Simulation summary

Crystal & System & Functional & Remark & Base-10 logarithm of the per-bond Eyring rate in s⁻¹ at 80 °C and an etchant concentration of 1 mol L⁻¹ \\
\hline
the aqueous cleavage of the Si-N bond of SiF2-NH in the ring SiF2NH(SiH2NH)3 (a cluster model of silicon nitride) by HF & 3 further explicit waters, etchant at 1 mol/L, associative path & LC-ωPBE-D3(BJ)/SMD//B3LYP-D4 & this method missed its lab check; the change with temperature is unreliable; ωB97M-V's Si-N barriers are far below those from measured etch rates & 6.1 \\